{"compound": "IrAl", "space_group": "Pm-3m", "system": "free-standing 1.53 nm diameter [110] nanowire, 58 atoms per repeat, as Al29Ir29", "method": "r²SCAN", "fraction of bulk bonds broken in the ideal cut (bond cutoff 3.11 Å) [%]": 18, "proportion of under-coordinated atoms in the unrelaxed, as-cut geometry [%]": 55}
{"compound": "tantalum", "space_group": "#229", "system": "free-standing 0.98 nm diameter [111] nanowire, 12 atoms per repeat", "method": "r²SCAN", "fraction of bulk bonds broken in the ideal cut (bond cutoff 3.44 Å) [%]": 29, "proportion of under-coordinated atoms in the unrelaxed, as-cut geometry [%]": 75}
{"compound": "RhSi", "space_group": "P213", "system": "free-standing 1.07 nm diameter [110] nanowire, 46 atoms per repeat, as Rh23Si23", "method": "r²SCAN", "fraction of bulk bonds broken in the ideal cut (bond cutoff 2.98 Å) [%]": 24, "proportion of under-coordinated atoms in the unrelaxed, as-cut geometry [%]": 70}
{"compound": "cobalt", "space_group": "#194", "system": "free-standing 0.56 nm diameter [10-10] nanowire, 10 atoms per repeat", "method": "GGA-PBEsol", "fraction of bulk bonds broken in the ideal cut (bond cutoff 2.92 Å) [%]": 42, "proportion of under-coordinated atoms in the unrelaxed, as-cut geometry [%]": 100}